## GdPaO₄ (No. 141)
DFT-PBE results
net magnetic moment μ: 0.00 Bohr magnetons per atom

## Cs₂BiCl₆ (No. 139)
r²SCAN+rVV10 results
net magnetic moment μ: 0.00 Bohr magnetons per atom

## HfIrPt2 (R-3m)
DFT (r2SCAN) results
net magnetic moment μ: 0.00 Bohr magnetons per atom

## reidite (ZrSiO4) (I41/a)
DFT (r2SCAN) results
net magnetic moment μ: 0.00 Bohr magnetons per atom

## copper thiochromite (CuCr₂S₄) (No. 55)
DFT-PBE results
net magnetic moment μ: 0.73 Bohr magnetons per atom
experimental value: CuCr2S4 (normal spinel, Fd-3m): saturation moment per atom 0.654 μB

## Na₂RuOsO₆ (No. 148)
DFT (r2SCAN) results
net magnetic moment μ: 0.00 Bohr magnetons per atom

## LaB₂N₃ (No. 193)
DFT (r2SCAN) results
net magnetic moment μ: 0.00 Bohr magnetons per atom

## HfVGe (No. 139)
DFT-PBE results
net magnetic moment μ: 0.00 Bohr magnetons per atom

## Cs₂VAl₂As₄ (No. 132)
r²SCAN+rVV10 results
remark: the magnetic order is undecided
net magnetic moment μ: 0.11 Bohr magnetons per atom

## LuCuTeSe (No. 156)
DFT (r2SCAN) results
net magnetic moment μ: 0.00 Bohr magnetons per atom

## Cs2ZrF6 (P-3m1)
DFT-PBE results
net magnetic moment μ: 0.00 Bohr magnetons per atom

## KLiBeF₄ (No. 143)
DFT (r2SCAN) results
net magnetic moment μ: 0.00 Bohr magnetons per atom

## rubidium lead trichloride (RbPbCl₃) (No. 127)
r²SCAN+rVV10 results
net magnetic moment μ: 0.00 Bohr magnetons per atom

## inverse spinel cadmium stannate (No. 74)
DFT (r2SCAN) results
net magnetic moment μ: 0.00 Bohr magnetons per atom

## Na₂Zn₂O₃ (No. 14)
DFT (r2SCAN) results
net magnetic moment μ: 0.00 Bohr magnetons per atom

## BaZn2Sb2 (Pnma)
DFT (r2SCAN) results
net magnetic moment μ: 0.00 Bohr magnetons per atom

## rhombohedral KNbO3 (R3m)
hybrid DFT (HSE06) results
net magnetic moment μ: 0.00 Bohr magnetons per atom

## LaZnTl (P63mc)
DFT-PBE results
net magnetic moment μ: 0.00 Bohr magnetons per atom

## KFeGeO₄ (No. 173)
r²SCAN+U results
net magnetic moment μ: 0.00 Bohr magnetons per atom

## LiOH·H₂O (No. 8)
r²SCAN+rVV10 results
net magnetic moment μ: 0.00 Bohr magnetons per atom

## TbMg2 (P6/mmm)
DFT-PBE results
remark: 4f moments left out
net magnetic moment μ: 0.00 Bohr magnetons per atom

## NaRhO₂ (No. 166)
DFT-PBE results
net magnetic moment μ: 0.00 Bohr magnetons per atom

## NaRa₂OsO₆ (No. 225)
DFT (r2SCAN) results
net magnetic moment μ: 0.10 Bohr magnetons per atom

## K₂Cr₃S₄ (No. 69)
r²SCAN+rVV10 results
remark: the magnetic order is undecided
net magnetic moment μ: 0.00 Bohr magnetons per atom